According to PBEsol, Y-site Ca in intermetallic YRuCu (C2/m, No. 12) (substitution level 1/12) has a ΔE_sub of 0.7 eV.

At the PBEsol level, Cu substituting for Ag in Ba4Rh2Ag (I-42d) (1 in 4) shows a ΔE_sub of 0.6 eV.

According to PBEsol, Zn-site Cu in intermetallic Pt2ZnGa2 (P-3m1, No. 164) (substitution level 1/6) has a ΔE_sub of 0.7 eV.

At the r2SCAN level, N-site Se in zirconium indium nitride (Zr2InN) (P63/mmc, No. 194) (substitution level 1/8) shows a ΔE_sub of 3.2 eV.

According to mBEEF, Ag-site Pb in intermetallic Mg13Ag2 (P-1, No. 2) (substitution level 1/6) (remark: doubtful: it includes the strain energy of another functional's geometry) has a ΔE_sub of 0.5 eV.

According to HSE06, Ge-site Al in lanthanum rhodium germanide (La2Rh3Ge) (P63/mmc, No. 194) (substitution level 1/6) has a ΔE_sub of -0.2 eV.

At the PBEsol level, Re substituting for Mn in NaMnO4 (P21/c) (1 in 4) shows a ΔE_sub of -2.1 eV.

According to HSE06, Ba-site La in barium gold antimonide (Ba2AuSb) (P4/mmm, No. 123) (substitution level 1/16) has a ΔE_sub of -0.2 eV.

At the MS1 level, Te-site Cl in Ag2HgGeS3Te (Cm, No. 8) (substitution level 1/4) (remark: doubtful: it includes the strain energy of another functional's geometry) shows a ΔE_sub of -0.2 eV.

According to PBEsol, Ru-site Ag (site 2 of 3) in intermetallic Ru5Rh2Al7 (P2/m, No. 10) (substitution level 1/10) has a ΔE_sub of 0.4 eV.

At the r2SCAN+D3(BJ) level, Sr-site Y in strontium vanadium oxide (SrV2O6) (C2/m, No. 12) (substitution level 1/6) (remark: doubtful: it includes the strain energy of another functional's geometry) shows a ΔE_sub of -1.3 eV.

At the LDA level, Zn-site Al in LiNbO3-type ZnGeO3 (R3c, No. 161) (substitution level 1/8) (remark: doubtful: it includes the strain energy of another functional's geometry) shows a ΔE_sub of -2.6 eV.

According to r2SCAN, Nb-site Pb in indium niobium oxide (InNbO4) (P2/c, No. 13) (substitution level 1/4) has a ΔE_sub of 9.3 eV.

At the r2SCAN level, Ge-site Cu in L12 Fe3Ge (substitution level 1/8) shows a ΔE_sub of 0.6 eV.

At the HSE06+D3(BJ) level, Ce substituting for Ta (site 2 of 2) in 6R-TaS2 (R3m) (1 in 8) shows a ΔE_sub of 0.3 eV.

According to optPBE-vdW, As-site Se (4-fold site) in calcium silver copper arsenide (Ca2AgCu4As3) (C222, No. 21) (substitution level 1/9) (remark: doubtful: it includes the strain energy of another functional's geometry) has a ΔE_sub of -0.2 eV.